First-principles data

GGA-PBEsol gives Ra2LaOsO6 in Fm-3m (remark: not the ground state) a wavenumber of the lowest-lying optical phonon at the Brillouin zone centre (negative if imaginary) of 39.58 cm⁻¹.

HSE predicts that Zn3In3As2PTe3 in Cm has a mean interatomic distance between arsenic and its 4 nearest neighbouring atoms of 2.589 Å and a mean interatomic distance between phosphorus and its 4 nearest neighbouring atoms of 2.513 Å.

r²SCAN gives Hf2RhCu3 in P4mm (at 8 GPa) (remark: without LO-TO splitting) an ω_max(Γ) of 221 cm⁻¹.

PET-OMAD-S (machine-learned potential) predicts that MgBeSn2As4 in I-4 has an enthalpy of formation of -0.2 eV/atom.

GFN1-xTB (tight binding) gives Ga2Al2As3Sb in Cmm2 (+1% uniaxial strain along [010]) a wavenumber of the lowest-lying optical phonon at the Brillouin zone centre (negative if imaginary) of 38.42 cm⁻¹.

HSE predicts that Cs4Sr4AsPBi2 in I4mm (remark: without LO-TO splitting) has an ω_max(Γ) of 185 cm⁻¹.

optB86b-vdW predicts that In3GaTe2SeS in Cm (remark: doubtful: it includes the strain energy of another functional's geometry) has an enthalpy of formation of -0.4 eV/atom.

MACE-MPA-0 (machine-learned potential) predicts that TiTa2NbC4 in Pmm2 (remark: without LO-TO splitting) has an ω_max(Γ) of 680 cm⁻¹.

HSE predicts that Ru2CuAl3 in Cmmm (at 2.5 GPa) has an electronic density of states near the Fermi level (within about 0.2 eV) of 0.204 states/eV per atom.

HLE16 predicts that AuBiO4 in I-4 has a m_e* of 0.85 m0.

r²SCAN predicts that CsHgBiF6 in P3 has an atomic volume of 16 A^3/atom.

HISS gives CsSrBiBr6 in P312 (+0.8% biaxial strain in the (11-20) plane) a computed lowest direct bandgap of 4.834 eV.

vdW-DF-cx gives MgAgAsO4 in Cmcm an enthalpy of formation of -1.6 eV/atom.

r²SCAN predicts that Y2Pt3Cu in R-3m has an atomic volume of 18 A^3/atom.

r²SCAN predicts that AgCuSc2S4 in I-42m has a m_e* of 1.51 m0.

mBEEF predicts that LaYIn2S6 in Pmn21 has a m_e* of 0.88 m0.

GGA-PBEsol gives AgBiOTe in P4/nmm a wavenumber of the lowest-lying optical phonon at the Brillouin zone centre (negative if imaginary) of 41.39 cm⁻¹.

LDA gives ZnPb3O4 in Pmm2 (remark: doubtful) a reciprocal of the direction-averaged inverse hole effective mass of 1.435 m0.

GGA-PBEsol gives ZrRuCoSi2 in I-4m2 an atomic volume of 14 A^3/atom.

r²SCAN gives SnGe7 in Pmm2 an enthalpy of formation of 0.0 eV/atom.

r²SCAN+rVV10 predicts that Ba3SeO6 in R-3 has an atomic volume of 16 A^3/atom.

GGA-PBEsol gives Zr4Zn3In in P4/mmm a resistivity ρ at 300 K of 30 μΩ·cm.

OFR2 gives Ti2Ru in Cmcm an enthalpy of formation of -0.5 eV/atom.

GGA-PBEsol gives Ti2VBi in P4/mmm (remark: without LO-TO splitting) an ω_max(Γ) of 263 cm⁻¹.

HSE06+D3 predicts that AlBiCl6 in P312 has a computed lowest direct bandgap of 4.684 eV.

r²SCAN predicts that TiNb2Ni2Ru in I4/mmm has an enthalpy of formation of -0.3 eV/atom.

r²SCAN+D3(BJ)-ATM gives YBS3 in C2/m an atomic volume of 18 A^3/atom.

HSE gives Mg2PtAg in Cmmm (remark: doubtful) an electronic density of states near the Fermi level (within about 0.2 eV) of 0.265 states/eV per atom and a mean Fermi velocity ⟨v_F⟩ of 10.55 10⁵ m/s.

GGA-PBEsol gives ZnGa2SnN4 in I-42m a m_e* of 0.09 m0.

AK13 gives CaCuBiTe3 in P21/m a m_e* of 0.47 m0.

r²SCAN predicts that ScInN2 in Pmmn (uniaxial strain ε = -1% along [001]) has a longest Sc bond length in the first coordination shell of 2.309 Å and a mean transverse normal strain of 0.237 %.

GGA-PBEsol gives InB3Sb2As2 in Amm2 a density ρ of 5.914 g/cc, a mean nearest-neighbour distance of 2.219 Å, a lattice parameter a of 3.568 Å, a b of 7.844 Å, a unit-cell edge length c of 10.85 Å and an average first-shell bond length around the Sb site of 2.343 Å.